tetragonal beryllium zinc cadmium sulfide (BeZn2CdS4) [P-42m, no. 111] / HSE06 / theoretical smallest direct gap 3.326 eV
orthorhombic Ge3S2Se [Cmcm, no. 63] / LDA / theoretical smallest direct gap 0.323 eV
cubic calcium cadmium silicide (CaCdSi) [F-43m, no. 216], keeping the CaMgSi lattice / r²SCAN / theoretical smallest direct gap 1.081 eV
triclinic strontium indium fluoride (SrInF5) [P-1, no. 2] / GW (G₀W₀@HSE06) / theoretical smallest direct gap 8.025 eV
tetragonal vanadium fluoride (VF5) [P4/n, no. 85], external pressure of 1.5 GPa / GW (G₀W₀@PBEsol) / theoretical smallest direct gap 7.411 eV
trigonal potassium strontium rhodium fluoride (KSrRhF6) [P312, no. 149] / HSE06 / theoretical smallest direct gap 4.544 eV
LiNbO2 [P63/mmc], -3% uniaxial strain along [11-20], other dimensions held / MS0 / theoretical smallest direct gap 1.759 eV
tetragonal cesium sodium palladium hydride (CsNaPdH2) [I4mm, no. 107], +1.5% equibiaxial strain in (001) / HSE06 / theoretical smallest direct gap 1.638 eV
orthorhombic zinc hafnium oxide (ZnHfO3) [Pnma, no. 62] / r²SCAN / theoretical smallest direct gap 3.614 eV
Cs2Al2P2S [C2/m] / HSE06 / theoretical smallest direct gap 2.828 eV
tetragonal cesium indium telluride (CsInTe2) [I-4m2, no. 119] / DD-r2SCANH / theoretical smallest direct gap 1.828 eV
orthorhombic gallium aluminum arsenide (GaAl2As3) [C2221, no. 20], keeping the GaAl2P3 lattice / DD-r2SCANH+SOC / theoretical smallest direct gap 2.021 eV